DFT results

ordered Sn₀.₂₅Si₀.₇₅O₂ (P2/m, #10), +0.8% equibiaxial strain in (001) | PBEsol | directionally averaged hole effective mass (harmonic mean): 1.299 m0 | strain energy Es: 1.363 meV atom⁻¹ | mean biaxial stress (tension positive): 3.373 GPa
wurtzite BP | PBE | directionally averaged hole effective mass (harmonic mean): 0.363 m0 | G_VRH: 163.0 GPa | modulus of elasticity (Hill average): 366.4 GPa | C11: 402.9 GPa | C12: 56.79 GPa; vs measured: BP (F-43m): shear modulus 136 GPa, Young's modulus 324 GPa
CsGeCl₃ (Pm-3m, #221), cell parameters taken from CsGeBr₃ | r2SCAN | directionally averaged hole effective mass (harmonic mean): 0.176 m0
Zn₂HgS₂Se (P3m1, #156) | PBE | directionally averaged hole effective mass (harmonic mean): 0.217 m0
ordered Ga₀.₅Al₀.₅Sb (R3m, #160) | PBEsol (remark: doubtful: the gap is so narrow that the bands may be inverted) | directionally averaged hole effective mass (harmonic mean): 0.225 m0
ordered Mg₀.₄Cd₀.₆S₀.₂Te₀.₈ (Cm, #8), ε_[010] = -1.6%, uniaxial | PBE | directionally averaged hole effective mass (harmonic mean): 0.521 m0 | strain energy Es: 1.147 meV atom⁻¹ | uniaxial stress σ (positive in tension): -0.654 GPa
3R-MoSe₂ (R3m, #160), +1.5% equibiaxial strain in (0001) | rev-vdW-DF2 | directionally averaged hole effective mass (harmonic mean): 0.854 m0 | strain energy Es: 5.797 meV atom⁻¹ | mean biaxial stress (tension positive): 2.886 GPa; vs measured: MoSe2 (phase not stated): hole mass 0.67 m_e (monolayer, spin-resolved, lighter of two spin-split valence bands)
WMoS2Se2, sheet | PW91 | directionally averaged hole effective mass (harmonic mean): 0.516 m0